{"formula": "2H-ZnS(11-20)", "case": "7.7 Å thick layer", "xc": "PBEsol", "remark": "doubtful: it includes the strain energy of another functional's geometry", "E_surf [J/m²]": 0.55}
{"formula": "B2 AlRu", "sg": "Pm-3m", "case": "(110) surface, 10.6 Å film", "xc": "PBEsol", "remark": "doubtful: it includes the strain energy of another functional's geometry", "E_surf [J/m²]": 2.56}
{"formula": "FeB-type TiSi(010)", "sg": "Pnma", "case": "9.1 Å thick layer", "xc": "WC", "remark": "doubtful: it includes the strain energy of another functional's geometry", "E_surf [J/m²]": 2.20}
{"formula": "rock-salt ZrN", "sg": "Fm-3m", "case": "(001) surface, 9.1 Å film", "xc": "LDA", "remark": "doubtful: it includes the strain energy of another functional's geometry", "E_surf [J/m²]": 1.84}
{"formula": "SrCo2As2(101)", "sg": "I4/mmm", "case": "3.7 Å thick layer", "xc": "optB88-vdW", "remark": "doubtful: it includes the strain energy of another functional's geometry", "E_surf [J/m²]": 1.25}
{"formula": "ordered Zr0.5Ti0.5Si(100)", "sg": "P2_1/m", "case": "10.3 Å thick layer", "xc": "r2SCAN", "remark": "doubtful: it includes the strain energy of another functional's geometry", "E_surf [J/m²]": 1.86}
{"formula": "NaPb3", "sg": "Pm-3m", "case": "(111) surface, 16.8 Å film", "xc": "r2SCAN", "E_surf [J/m²]": 0.35}
{"formula": "NiAuSn8(010)", "sg": "C222", "case": "5.8 Å thick layer", "xc": "r2SCAN", "E_surf [J/m²]": 0.30}
{"formula": "ferroselite (FeSe2)", "case": "(100) slab, 11.7 Å thick layer", "xc": "MACE-MPA-0 (machine-learned potential)", "E_surf [J/m²]": 1.16}
{"formula": "CdAs", "sg": "Pbca", "case": "(001) surface, 12.3 Å film", "xc": "MACE-MPA-0 (machine-learned potential)", "E_surf [J/m²]": 0.39}
{"formula": "CoNiSi4", "sg": "I41/amd", "case": "(110) surface, 7.6 Å film", "xc": "PBE", "E_surf [J/m²]": 1.49}
{"formula": "MgZn2O3(010)", "sg": "Imm2", "case": "9.7 Å thick layer", "xc": "SevenNet-0 (machine-learned potential)", "E_surf [J/m²]": 0.92}
{"formula": "B20 CoSi(001)", "sg": "P2_13", "case": "6.6 Å thick layer", "xc": "PBE+D2", "remark": "doubtful: it includes the strain energy of another functional's geometry", "E_surf [J/m²]": 2.58}
{"formula": "CeNi2Ge2(100)", "sg": "I4/mmm", "case": "4.1 Å thick layer", "xc": "PBEsol", "E_surf [J/m²]": 1.53}
{"formula": "LaCu2Si2(100)", "sg": "I4/mmm", "case": "4.1 Å thick layer", "xc": "r2SCAN", "remark": "doubtful: it includes the strain energy of another functional's geometry", "E_surf [J/m²]": 1.49}
{"formula": "ordered AlP0.4As0.6(11-20)", "sg": "R3m", "case": "4.0 Å thick layer", "xc": "MACE-MPA-0+D3(BJ) (machine-learned potential)", "E_surf [J/m²]": 0.89}
{"formula": "Mn2CoO3(001)", "sg": "Immm", "case": "4.5 Å thick layer", "xc": "rigid-ion Morse (force field)", "E_surf [J/m²]": 1.75}
{"formula": "TlInS2-III(11-20)", "case": "7.7 Å thick layer", "xc": "PBEsol", "E_surf [J/m²]": 0.35}
{"formula": "MgO(100)", "sg": "P4_2/mnm", "case": "13.9 Å thick layer", "xc": "AM05", "remark": "doubtful: it includes the strain energy of another functional's geometry", "E_surf [J/m²]": 1.05, "observed": "MgO (NaCl structure, Fm-3m): surface energy 1.2 J/m² ((100) face, cleavage)"}
{"formula": "B1 HfC(001)", "case": "11.6 Å thick layer", "xc": "PBE", "E_surf [J/m²]": 1.74, "observed": "HfC (phase not stated): mean surface energy 1.825 J/m² (1773 K, multiphase equilibrium)"}
{"formula": "WMo", "sg": "C2/m", "case": "(100) surface, 8.9 Å film", "xc": "vdW-DF-cx", "remark": "doubtful: it includes the strain energy of another functional's geometry", "E_surf [J/m²]": 3.63}
{"formula": "B20 AlPt", "sg": "P213", "case": "(001) surface, 9.7 Å film", "xc": "r2SCAN", "remark": "doubtful: it includes the strain energy of another functional's geometry", "E_surf [J/m²]": 1.55}
{"formula": "CsAuBr3 perovskite(100)", "sg": "I4/mmm", "case": "4.0 Å thick layer", "xc": "PBE", "E_surf [J/m²]": 0.09}
{"formula": "wurtzite GaP(11-20)", "sg": "P6_3mc", "case": "11.6 Å thick layer", "xc": "MACE-MPA-0 (machine-learned potential)", "E_surf [J/m²]": 0.67, "observed": "GaP (F-43m): surface energy 0.94 J/m² ((110) face, fracture energy, fracture experiments)"}
{"formula": "KSbS2(001)", "sg": "C2/c", "case": "5.8 Å thick layer", "xc": "PET-OMAD-S (machine-learned potential)", "E_surf [J/m²]": 0.18}
{"formula": "wurtzite InN(11-20)", "sg": "P6_3mc", "case": "7.1 Å thick layer", "xc": "PET-OMat-S (machine-learned potential)", "E_surf [J/m²]": 1.26}
{"formula": "ordered Hf0.5Zr0.5O2(010)", "sg": "Pmmn", "case": "7.1 Å thick layer", "xc": "LAK", "remark": "doubtful: it includes the strain energy of another functional's geometry", "E_surf [J/m²]": 1.26}
{"formula": "pyrite-type PdSe2(001)", "case": "9.5 Å thick layer", "xc": "LDA", "remark": "doubtful: it includes the strain energy of another functional's geometry", "E_surf [J/m²]": 0.49}
{"formula": "c-Na3PS4(001)", "case": "17.3 Å thick layer", "xc": "PBEsol", "E_surf [J/m²]": 0.31}
{"formula": "MnCoB2", "sg": "Pmn21", "case": "(100) surface, 9.1 Å film", "xc": "PBE", "E_surf [J/m²]": 2.96}
{"formula": "Hf2TaNbC4", "sg": "P4/mmm", "case": "(110) surface, 6.8 Å film", "xc": "PET-MAD-S 1.6 (machine-learned potential)", "E_surf [J/m²]": 1.73}
{"formula": "θ-Al2O3(100)", "case": "11.6 Å thick layer", "xc": "PBEsol", "remark": "doubtful: it includes the strain energy of another functional's geometry", "E_surf [J/m²]": 0.79, "observed": "Al2O3 (phase not stated): mean surface energy 0.905 J/m² (face)"}